Computed values

## Ga2Al4N5P (space group P3m1)
vdW-DF results
density of states within about 0.4 eV of the Fermi level: 0.047 states/eV per atom

## RhPtAgAl (space group F-43m), pressurized to 5 GPa
r2SCAN results
lattice constant a: 6.175 Å
density: 12.21 g/cm³
mean distance to the nearest neighbour: 2.674 Å
shortest distance from Pt to its first shell of neighbours: 2.674 Å
longest distance from Pt to its first shell of neighbours: 2.674 Å
change in volume: -2.490 %

## ScIrSi3 (space group I4mm), on the lattice of YIrSi3
r2SCAN results
density of states within about 0.2 eV of the Fermi level: 0.284 states/eV per atom

## MgZnLa2Ge2 (space group Immm)
r²SCAN+SOC results
density of states within about 0.2 eV of the Fermi level: 0.469 states/eV per atom

## Hf2MnRh (space group P4/mmm)
HSE12 results
density of states within about 0.2 eV of the Fermi level: 0.163 states/eV per atom

## Ba2AuP (space group R3m)
PBEsol results
volume: 35 Å³/atom

## Ir6Pt (space group C2/m)
r2SCAN results
bulk modulus: 361 GPa

## BSe (space group P-3m1)
HSE06+D3(BJ) results
computed band gap: 2.7 eV

## Pd4Ni3Ga (space group I4/mmm)
r2SCAN results
density of states within about 0.2 eV of the Fermi level: 0.993 states/eV per atom
spin polarisation near the Fermi level: -79.97 %
largest spin moment on one atom: 0.917 μB

## Ni8CuAu3 (space group P-6m2)
r2SCAN results
volume: 13 Å³/atom

## In4Al3P5As2 (space group R3m), under uniaxial strain of +1% in the [11-20] direction
HSE06 results
computed band gap: 1.7 eV

## AgAlTe2 (space group Amm2)
MACE-MPA-0 (machine-learned potential) results
energy of formation: -0.3 eV/atom

## HfPdCu (space group I4mm)
r²SCAN+rVV10 results
density of states within about 0.2 eV of the Fermi level: 0.359 states/eV per atom
mean Fermi velocity: 5.342 10⁵ m/s

## Lu6TeO12 (space group R-3), on the lattice of Sc6TeO12
HSE06+BSE results
refractive index at 589 nm with excitons: 1.998

## MnCo2Ga3 (space group P4/mmm), at the lattice parameters of MnCo2Al3
HSE06 results
net moment: 1.0 μB/atom

## LuHfN2 (space group R-3m)
mBEEF results
density of states within about 0.2 eV of the Fermi level: 0.211 states/eV per atom
mean Fermi velocity: 9.143 10⁵ m/s